Task: estimate the LDA+SOC result for Al4Au2Ca2PdPt [Amm2].
Answer: near-Fermi-level density of states (DOS, window half-width ≈ 0.4 eV) 0.472 states/eV per atom

Q: What does hybrid DFT (HSE06) give for a neutral Hf_Rh center in Al2Cu2Hf2NiRh [P-4m2] (cell size N_atoms = 32)?
A: The near-Fermi-level density of states (DOS, window half-width ≈ 0.4 eV) is 0.429 states/eV per atom.

Task: estimate the TASK result for a Se_P center in BaGaO8P2 [C2/m] (1 out of 8) (remark: doubtful: the average over energy may be far from the value at the Fermi level itself, and can even change the other way).
Answer: near-Fermi-level density of states (DOS, window half-width ≈ 0.4 eV) 0.620 states/eV per atom

Q: What does optB88-vdW give for AgIrScZr [F-43m]?
A: The near-Fermi-level density of states (DOS, window half-width ≈ 0.4 eV) is 0.777 states/eV per atom.

Q: What does hybrid DFT (HSE06) give for a neutral Ta_W center (next to 8 W) in TaW8 [I4/mmm] (cell size N_atoms = 27) (remark: doubtful)?
A: The near-Fermi-level density of states (DOS, window half-width ≈ 0.4 eV) is 0.319 states/eV per atom.

Q: What does HISS+SOC give for a neutral Al vacancy (4-fold site) in IrAl6Si2 [P31m] (27-atom cell)?
A: The near-Fermi-level density of states (DOS, window half-width ≈ 0.4 eV) is 0.231 states/eV per atom.

Task: estimate the hybrid DFT (HSE06) result for a neutral O vacancy (6-fold site) in LaCuO3 [Imma] (40-atom cell).
Answer: near-Fermi-level density of states (DOS, window half-width ≈ 0.4 eV) 0.187 states/eV per atom

Q: What does HSEsol give for a Ta_Sr center in La4Sr [I4/mmm] (1 out of 5)?
A: The near-Fermi-level density of states (DOS, window half-width ≈ 0.4 eV) is 1.158 states/eV per atom.